When the gas-phase reaction TiCp2Cl2 + H2 → TiCp2HCl + HCl is calculated with CCSD(T)//PBE0-D3(BJ) (remark: not checked against measurements), the ΔH^‡ at 298 K for one step, referenced to isolated reactants is 136.8 kJ/mol. When the gas-phase ligand-exchange reaction MoO2Cl2 + SiH2I2 → MoO2ClI + SiH2ClI is calculated with PBE0-D3(BJ)//ωB97X-D3(BJ) (remark: not checked against measurements), the activation enthalpy at 298 K relative to the separated reactants on the singlet surface is 82.1 kJ/mol. We ran r2SCAN-D4//PBE0-D3(BJ) on the gas-phase reaction GeCl3(NEtMe) → GeHCl3 + MeN=CHMe (remark: not checked against measurements) and found that its one-step enthalpic barrier at 298 K is 250.8 kJ/mol. We ran r2SCAN-D4//ωB97X-D3(BJ) on the gas-phase addition MoO2Cl2 + HI → MoO(OH)Cl2I (remark: not checked against measurements) and found that its activation enthalpy at 298 K relative to the separated reactants on the singlet surface is 46.4 kJ/mol.